First-principles data

When SrCeAs2 [P6_3/mmc, #194] is calculated with r2SCAN+rVV10, the distance to the next valence band is 0.11 eV.

When BaAuO2 [P6_3/mmc, #194] is calculated with DFT-r2SCAN, the magnetic moment is 0.25 μB per atom.